DFT results

formula  space group  theory  remark  surface energy [J/m2]
silicon diselenide (211)  I-43m  DFT (r2SCAN)  may be polar  0.4
Tm2InSi2 (210)  P4/mbm  DFT (r2SCAN)  -  1.0
CaAl3 (112)  Cmcm  DFT (r2SCAN)  -  0.8
brownmillerite-type Sr2In2O5 (010)  -  DFT (r2SCAN)  -  1.1